{"formula": "Si2N• dangling-bond center near the nitrided SiO2/Si(110) interface", "case": "0.2 Å on the silicon side of interface no. 2", "xc": "HSE06", "remark": "one site in one model; the defect moves or rebonds away from this site; this method failed its lab check", "Fermi energy relative to the Si VBM at which charge states +1 and 0 are equally stable [eV]": 0.59, "distance of the (+1/0) trap level below EC of Si [eV]": 0.54, "thermodynamic charge-state transition energy (+1/0) measured from the valence band top of amorphous SiO2 [eV]": 4.23, "trap depth below the conduction band of amorphous SiO2, +1/0 transition [eV]": 3.24}